DFT results

formula & symmetry & method & formation energy [eV per atom] \\
\hline
orthorhombic Bi₂Rh₂Y & Pmmn & r2SCAN & -0.5 \\
orthorhombic ZnFrSbTe₃ & Cmcm & r2SCAN+rVV10 & -0.6 \\
orthorhombic BiBa₄Br₃ & Cmmm & r2SCAN+rVV10 & -1.8 \\
monoclinic ZnAu₁₁Sr & C2/m & r2SCAN & -0.3 \\
orthorhombic NpNa₂KO₄ & Fmmm & r2SCAN & -2.5 \\
hexagonal AlGa₄Mg & P6̄m2 & r2SCAN & 0.0 \\
tetragonal Pd₂BiF₁₁ & I4/mcm & r2SCAN & -1.7 \\
orthorhombic AlFePt₂ & Pmmm & r2SCAN & -0.7 \\
rhombohedral Zn₁₅Cu₂Ba₂ & R3̄m & r2SCAN & -0.1 \\
CeHBrCl & P-6m2 & r2SCAN+rVV10 & -1.9 \\
monoclinic PtSr₄I₄ & C2/m & r2SCAN+rVV10 & -1.5 \\
orthorhombic Al₅Pt₂Ba & Immm & r2SCAN & -0.9 \\
monoclinic Co₂TeO₃ & C2/c & r2SCAN+U & -0.9 \\
orthorhombic La₇AsS₅ & Cmcm & r2SCAN+rVV10 & -2.1 \\
monoclinic CuPdCa₃ & P2₁/m & r2SCAN & -0.3 \\
cubic Rh₅PtTe₈ & F4̄3m & r2SCAN & -0.4 \\
cubic CdCu₄Ho & F4̄3m & r2SCAN & -0.3 \\
tetragonal Mg₂NaRbAs₂ & P4mm & r2SCAN+rVV10 & -0.8 \\
tetragonal Ni₄ZrHf₂Sb₄ & I4̄2m & r2SCAN & -0.7 \\
triclinic CrCdO₃ & P1̄ & r2SCAN+U & -1.8 \\
monoclinic PtTiSi & P2₁/m & r2SCAN & -1.1 \\
orthorhombic AlFeTi & Cmcm & r2SCAN & -0.3 \\
orthorhombic Bi₂Rh₂NbY & Pmn2₁ & r2SCAN & -0.7 \\
apatite-type barium arsenate chloride & - & r2SCAN & -2.6 \\
triclinic C₃₀H₂₂F₁₀N₂O₄ & P1̄ & r2SCAN+rVV10 & -0.4 \\
monoclinic AlAg₃Sr₃ & C2/m & r2SCAN & -0.3 \\
monoclinic thulium pyrosilicate & C2/m & r2SCAN & -3.6 \\
tetragonal TiBeNa₂S₄ & I4̄ & r2SCAN & -1.3 \\
tetragonal FeMnTa₆ & I4/mmm & r2SCAN & 0.0 \\
LiGd(CN2)2 & P21/m & r2SCAN & -0.8 \\
orthorhombic Ga₆Co₅ & Immm & r2SCAN & -0.2 \\
orthorhombic CrTaSi & Pnma & r2SCAN & -0.5 \\